Calculated properties

r2SCAN+rVV10 run on CsKBe2O3 in Cm finished: enthalpy of formation = -2.3 eV per atom
r2SCAN meta-GGA run on KY2SbSe2 in P-3m1 finished: enthalpy of formation = -1.8 eV per atom
r2SCAN meta-GGA run on ThCo2Ni3 in P6/mmm finished: enthalpy of formation = -0.2 eV per atom
r2SCAN meta-GGA run on indium manganite in P6_3cm finished: enthalpy of formation = -2.0 eV per atom